Simulation summary

| Formula | Space group | Theory | Remark | Magnetic moment [μ_B/atom] |
|---|---|---|---|---|
| TiHg2 | P-3m1 | optB86b-vdW | - | 0.0 |
| Ca$_4$LaIr | I4/m | DFT (r2SCAN) | - | 0.0 |
| Ag$_2$CuVO$_4$ | P1 | r²SCAN+rVV10 | - | 0.0 |
| Ta$_2$CuZn$_3$ | P6$_3$/mmc | DFT (r2SCAN) | the magnetic order is undecided | 0.1 |
| ordered Cd$_{0.15}$Zn$_{0.85}$O | P$\bar{4}$ | hybrid DFT (HSE06) | - | 0.0 |
| Ag$_2$Mo$_3$Te$_6$ | C2/m | r²SCAN+rVV10 | - | 0.0 |
| Hf4NbTe2 | I4/mmm | r²SCAN+rVV10 | - | 0.0 |
| LaBr2 | I4/mmm | rev-vdW-DF2 | - | 0.0 |
| ZnTaNbO$_6$ | P4$_2$nm | hybrid DFT (HSE06) | - | 0.0 |
| Sc$_6$Ir$_2$O | P2$_1$/c | DFT (r2SCAN) | - | 0.0 |
| monoclinic TiO | C2/m | r²SCAN+U | - | 0.0 |
| NbV$_2$O$_3$ | P4/mmm | DFT (r2SCAN) | - | 0.0 |